With G0W0@ωB97X-D3(BJ)//ωB97X-D3(BJ), we obtain for gaseous ZnMe(StBu) (name: (tert-butanethiolato)(methyl)zinc) a binding energy of occupied level 1, counted from the highest, with levels of like energy grouped of 8.6 eV. Calculations on gaseous GeF2Cl (name: chlorodifluorogermyl radical) with G0W0@ωB97X-D3(BJ)//ωB97X-D3(BJ) (remark: not checked against measurements) yield a binding energy of occupied level 1, counted from the highest, with levels of like energy grouped of 10.9 eV, a binding energy of occupied level 2, counted from the highest, with levels of like energy grouped of 12.9 eV, a binding energy of occupied level 3, counted from the highest, with levels of like energy grouped of 13.1 eV, a binding energy of occupied level 4, counted from the highest, with levels of like energy grouped of 14.5 eV, a binding energy of occupied level 5, counted from the highest, with levels of like energy grouped of 15.0 eV and a binding energy of occupied level 6, counted from the highest, with levels of like energy grouped of 15.2 eV. With G0W0@ωB97X-D3(BJ)//ωB97X-D3(BJ), we obtain for gaseous SeOF (name: fluorooxoselenium) (remark: not checked against measurements) a binding energy of occupied level 1, counted from the highest, with levels of like energy grouped of 10.0 eV, a binding energy of occupied level 2, counted from the highest, with levels of like energy grouped of 12.4 eV, a binding energy of occupied level 3, counted from the highest, with levels of like energy grouped of 12.8 eV, a binding energy of occupied level 4, counted from the highest, with levels of like energy grouped of 12.8 eV, a binding energy of occupied level 5, counted from the highest, with levels of like energy grouped of 13.9 eV and a binding energy of occupied level 6, counted from the highest, with levels of like energy grouped of 14.3 eV. With G0W0@ωB97X-D3(BJ)//ωB97X-D3(BJ), we obtain for gaseous Si(OMe)3 (name: trimethoxosilicon) (remark: not checked against measurements) a binding energy of occupied level 1, counted from the highest, with levels of like energy grouped of 8.0 eV, a binding energy of occupied level 2, counted from the highest, with levels of like energy grouped of 11.0 eV, a binding energy of occupied level 3, counted from the highest, with levels of like energy grouped of 11.8 eV, a binding energy of occupied level 4, counted from the highest, with levels of like energy grouped of 12.0 eV, a binding energy of occupied level 5, counted from the highest, with levels of like energy grouped of 12.3 eV and a binding energy of occupied level 6, counted from the highest, with levels of like energy grouped of 12.8 eV. With G0W0@ωB97X-D3(BJ)//ωB97X-D3(BJ), we obtain for gaseous Ru(C2H4)(CO)2 (name: dicarbonyl(ethylene)ruthenium) (remark: not checked against measurements) a binding energy of occupied level 1, counted from the highest, with levels of like energy grouped of 8.2 eV, a binding energy of occupied level 2, counted from the highest, with levels of like energy grouped of 9.0 eV, a binding energy of occupied level 3, counted from the highest, with levels of like energy grouped of 9.6 eV, a binding energy of occupied level 4, counted from the highest, with levels of like energy grouped of 10.8 eV, a binding energy of occupied level 5, counted from the highest, with levels of like energy grouped of 13.0 eV and a binding energy of occupied level 6, counted from the highest, with levels of like energy grouped of 14.5 eV. Calculations on gaseous CrO2Me2 (name: dimethyldioxochromium) with G0W0@ωB97X-D3(BJ)//ωB97X-D3(BJ) (remark: not checked against measurements) yield a binding energy of occupied level 1, counted from the highest, with levels of like energy grouped of 11.1 eV, a binding energy of occupied level 2, counted from the highest, with levels of like energy grouped of 11.3 eV, a binding energy of occupied level 3, counted from the highest, with levels of like energy grouped of 11.5 eV, a binding energy of occupied level 4, counted from the highest, with levels of like energy grouped of 12.8 eV, a binding energy of occupied level 5, counted from the highest, with levels of like energy grouped of 13.1 eV and a binding energy of occupied level 6, counted from the highest, with levels of like energy grouped of 13.9 eV. Calculations on gaseous LaF3 (name: lanthanum trifluoride) with G0W0@ωB97X-D3(BJ)//ωB97X-D3(BJ) (remark: not checked against measurements) yield a binding energy of occupied level 1, counted from the highest, with levels of like energy grouped of 12.9 eV, a binding energy of occupied level 2, counted from the highest, with levels of like energy grouped of 13.4 eV, a binding energy of occupied level 3, counted from the highest, with levels of like energy grouped of 13.8 eV, a binding energy of occupied level 4, counted from the highest, with levels of like energy grouped of 14.1 eV, a binding energy of occupied level 5, counted from the highest, with levels of like energy grouped of 26.0 eV and a binding energy of occupied level 6, counted from the highest, with levels of like energy grouped of 26.9 eV. Calculations on gaseous Ir(PH3) (name: (phosphine)iridium) with G0W0@ωB97X-D3(BJ)//ωB97X-D3(BJ) (remark: not checked against measurements) yield a binding energy of occupied level 1, counted from the highest, with levels of like energy grouped of 7.1 eV, a binding energy of occupied level 2, counted from the highest, with levels of like energy grouped of 7.5 eV, a binding energy of occupied level 3, counted from the highest, with levels of like energy grouped of 7.9 eV, a binding energy of occupied level 4, counted from the highest, with levels of like energy grouped of 8.0 eV, a binding energy of occupied level 5, counted from the highest, with levels of like energy grouped of 8.5 eV and a binding energy of occupied level 6, counted from the highest, with levels of like energy grouped of 12.7 eV. With G0W0@ωB97X-D3(BJ)//ωB97X-D3(BJ), we obtain for gaseous TaH (name: tantalum monohydride) (remark: not checked against measurements; a ground state's spin is unsure) a binding energy of occupied level 1, counted from the highest, with levels of like energy grouped of 6.8 eV, a binding energy of occupied level 2, counted from the highest, with levels of like energy grouped of 7.8 eV, a binding energy of occupied level 3, counted from the highest, with levels of like energy grouped of 7.8 eV, a binding energy of occupied level 4, counted from the highest, with levels of like energy grouped of 11.3 eV and a binding energy of occupied level 5, counted from the highest, with levels of like energy grouped of 11.5 eV. Calculations on gaseous Rh(SiH3)(CO)3 (name: tricarbonyl(silyl)rhodium) with G0W0@ωB97X-D3(BJ)//ωB97X-D3(BJ) (remark: not checked against measurements) yield a binding energy of occupied level 1, counted from the highest, with levels of like energy grouped of 8.5 eV, a binding energy of occupied level 2, counted from the highest, with levels of like energy grouped of 9.4 eV, a binding energy of occupied level 3, counted from the highest, with levels of like energy grouped of 9.6 eV, a binding energy of occupied level 4, counted from the highest, with levels of like energy grouped of 9.7 eV, a binding energy of occupied level 5, counted from the highest, with levels of like energy grouped of 10.5 eV and a binding energy of occupied level 6, counted from the highest, with levels of like energy grouped of 12.0 eV. With G0W0@ωB97X-D3(BJ)//ωB97X-D3(BJ), we obtain for gaseous TiCp(OH)2 (name: (cyclopentadienyl)dihydroxotitanium) (remark: not checked against measurements) a binding energy of occupied level 1, counted from the highest, with levels of like energy grouped of 7.1 eV, a binding energy of occupied level 2, counted from the highest, with levels of like energy grouped of 9.2 eV, a binding energy of occupied level 3, counted from the highest, with levels of like energy grouped of 9.4 eV, a binding energy of occupied level 4, counted from the highest, with levels of like energy grouped of 11.0 eV, a binding energy of occupied level 5, counted from the highest, with levels of like energy grouped of 11.3 eV and a binding energy of occupied level 6, counted from the highest, with levels of like energy grouped of 11.8 eV. With G0W0@ωB97X-D3(BJ)//ωB97X-D3(BJ), we obtain for gaseous AsH2(OiPr) (name: isopropoxyarsine) a binding energy of occupied level 1, counted from the highest, with levels of like energy grouped of 10.1 eV, a binding energy of occupied level 2, counted from the highest, with levels of like energy grouped of 10.3 eV, a binding energy of occupied level 3, counted from the highest, with levels of like energy grouped of 11.3 eV, a binding energy of occupied level 4, counted from the highest, with levels of like energy grouped of 12.6 eV, a binding energy of occupied level 5, counted from the highest, with levels of like energy grouped of 13.0 eV and a binding energy of occupied level 6, counted from the highest, with levels of like energy grouped of 13.7 eV.